DFT results

We ran DFT-HSE06 on a C atom (bonded to 1 H at 1.08 Å and 3 Si at 1.86 to 1.87 Å; bonded to the added H; 0.8 Å into the 4H-SiC from the interface at the C face (000-1) of 4H-SiC) at interstitial H (charge 0; spin moment 1 μB; 0.3 Å into the amorphous SiO2 from the interface at the C face (000-1) of 4H-SiC) in a stack of SiO2 on the polar faces of 4H-SiC (remark: one small model of the interface) and found that its ground-state intrinsic atomic orbital charge q_IAO of C is -0.99 e.